r²SCAN predicts that selenium-substituted Zn0.67Mg0.33O in the wurtzite structure at an anion-site concentration of 4.17% (no applied stress, one SQS realization with cell contents Zn32Mg16O46Se2) (remark: not checked against measurements) has a cell parameter a of 3.278 Å and a unit-cell edge c of 5.220 Å. TASK predicts that an As vacancy near the heterointerface of In0.5Al0.5As grown pseudomorphically on In0.5Ga0.5As(001) (2.2 Å from interface 1 on the In0.5Al0.5As side, at a site with 2 Al and 2 In nearest neighbours) (remark: one site in one model; shallow levels aren't counted) has a stable defect charge at EF − EV = 0, with EV that of In0.5Ga0.5As of 1 e and a charge state with the lowest formation energy for EF at the CBM of In0.5Ga0.5As of -1 e.